Computed values

Q: What does DFT (PBE) give for monoclinic ScAlN₂ (space group C2/m, No. 12) (-1.6% (010) biaxial strain)?
A: The distance from N to its farthest first-shell neighbor is 2.243 angstrom and the out-of-plane strain ε⊥ for the (010) orientation is 0.703 %.

Task: estimate the DFT (PBE) result for monoclinic Ga₄Al₄N₇As (space group Pm, No. 6) (+0.8% axial strain in the [100] direction).
Answer: distance from N to its farthest first-shell neighbor 2.038 angstrom and mean lateral strain ε_lat -0.189 %

Q: What does r2SCAN+D3(BJ) give for AlBN2 (space group Pmm2) (at 1 GPa)?
A: The distance from N to its farthest first-shell neighbor is 1.741 angstrom and the change in cell volume is -3.013 %.

Task: estimate the DFT (r2SCAN) result for monoclinic In₃AlN₄ (space group Cm, No. 8) (+1.5% (001) biaxial strain).
Answer: distance from N to its farthest first-shell neighbor 2.230 angstrom and out-of-plane strain ε⊥ for the (001) orientation -1.383 %

Q: What does DFT (PBE) give for monoclinic GaAl₂N₃ (space group Pm, No. 6) (+1% axial strain in the [010] direction)?
A: The distance from N to its farthest first-shell neighbor is 1.973 angstrom and the mean lateral strain ε_lat is -0.240 %.

Q: What does DFT (PBEsol) give for monoclinic HfTi₅N₆ (space group C2/m, No. 12) (-0.8% axial strain in the [100] direction)?
A: The distance from N to its farthest first-shell neighbor is 2.178 angstrom and the mean lateral strain ε_lat is 0.193 %.

Q: What does DFT (r2SCAN) give for SnGe2N4 (space group P21/m) (-1% biaxial strain in the (100) plane)?
A: The distance from N to its farthest first-shell neighbor is 2.048 angstrom and the out-of-plane strain ε⊥ for the (100) orientation is 0.958 %.

Q: What does DFT (PBE) give for TaNb2CN2 (space group Imm2) (+1% biaxial strain in the (010) plane)?
A: The distance from N to its farthest first-shell neighbor is 2.363 angstrom and the out-of-plane strain ε⊥ for the (010) orientation is -0.428 %.

Task: estimate the DFT (PBEsol) result for Rb4NCl (space group C2/m) (-1.2% biaxial strain in the (001) plane).
Answer: distance from N to its farthest first-shell neighbor 2.892 angstrom and out-of-plane strain ε⊥ for the (001) orientation 0.596 %

Q: What does DFT (PBEsol) give for orthorhombic YScAlN₃ (space group Imm2, No. 44) (at p = 8 GPa)?
A: The distance from N to its farthest first-shell neighbor is 2.333 angstrom and the change in cell volume is -3.683 %.

Q: What does DFT (PBE) give for monoclinic Nb₃Mo₅N₈ (space group Cm, No. 8) (+1.6% axial strain in the [100] direction)?
A: The distance from N to its farthest first-shell neighbor is 2.242 angstrom and the mean lateral strain ε_lat is -0.439 %.

Q: What does DFT (PBEsol) give for monoclinic SrCu₂N₂ (space group P2/m, No. 10) (+1.5% (010) biaxial strain)?
A: The distance from N to its farthest first-shell neighbor is 2.017 angstrom and the out-of-plane strain ε⊥ for the (010) orientation is -0.760 %.

Task: estimate the DFT (r2SCAN) result for HfNbN2 (space group Cm) (-1% biaxial strain in the (001) plane).
Answer: distance from N to its farthest first-shell neighbor 2.388 angstrom and out-of-plane strain ε⊥ for the (001) orientation 1.351 %

Q: What does DFT (PBEsol) give for gamma-triphosphorus pentanitride (space group Imm2, No. 44) (-1.2% axial strain in the [001] direction)?
A: The distance from N to its farthest first-shell neighbor is 1.747 angstrom and the mean lateral strain ε_lat is 0.086 %.

Task: estimate the PBE+D3(BJ) result for orthorhombic AlB₂N₃ (space group Amm2, No. 38) (at p = 3 GPa).
Answer: distance from N to its farthest first-shell neighbor 1.648 angstrom and change in cell volume -7.638 %

Task: estimate the DFT (PBEsol) result for Hf2ZrTiN4 (space group Cmmm) (at 2 GPa).
Answer: distance from N to its farthest first-shell neighbor 2.270 angstrom and change in cell volume -0.694 %